First-principles data

Calculations on ZrS2Br2 [C2/m] with BEEF-vdW yield a wavenumber of the lowest-lying optical phonon at the Brillouin zone centre (negative if imaginary) of 56.28 1/cm. With PBEsol, we obtain for PbSnBa2O6 [C2/m] an E_form of -2.04 eV/atom.